Computed values

ordered Si0.125Ge0.875 (Pmm2), +1% equibiaxial strain in (001), other strain components zero; PBE; avg. NN distance r_NN: 2.477 Å; shortest Si nearest-neighbour distance: 2.419 Å; largest Si–ligand distance in the first coordination shell: 2.475 Å
platinum disulfide (P-3m1), +1.6% equibiaxial strain in (0001), other strain components zero; PBE+D3(BJ); avg. NN distance r_NN: 2.410 Å; shortest Pt nearest-neighbour distance: 2.410 Å; largest Pt–ligand distance in the first coordination shell: 2.410 Å
Pd2Au (Immm), +4.5% shear deformation between [100] and [010]; PBEsol; avg. NN distance r_NN: 2.737 Å; shortest Au nearest-neighbour distance: 2.747 Å; largest Au–ligand distance in the first coordination shell: 2.836 Å
MoSTe (F-43m), at the lattice parameters of SnSTe; PBE; avg. NN distance r_NN: 2.621 Å; average of the 3 shortest interatomic distances from the Mo site: 2.375 Å
BaGeF2I2 (R-3m), on the lattice of PbGeF2I2; rev-vdW-DF2; avg. NN distance r_NN: 2.813 Å; average of the 6 shortest interatomic distances from the Ba site: 3.298 Å
TiTaO4 (Cmmm), at the lattice parameters of YTaO4; r2SCAN; avg. NN distance r_NN: 2.078 Å; average of the 6 shortest interatomic distances from the Ti site: 2.177 Å
ScAl2N3 (P63mc), +2.25% shear deformation between [1-100] and [11-20]; PBEsol; avg. NN distance r_NN: 1.920 Å; shortest Sc nearest-neighbour distance: 2.000 Å; largest Sc–ligand distance in the first coordination shell: 2.143 Å
ZrSnS4 (P3m1), +1.5% shear deformation between [1-100] and [0001]; PBE+D3(BJ); avg. NN distance r_NN: 2.565 Å; shortest Sn nearest-neighbour distance: 2.572 Å; largest Sn–ligand distance in the first coordination shell: 2.579 Å